Q: What does r²SCAN give for AlHf₃N₂(101̄2) (space group P6₃/mmc)?
A: The work function is 3.52 eV.

Task: estimate the r²SCAN result for the (103) surface of NbAg (space group P4/nmm).
Answer: work function 4.07 eV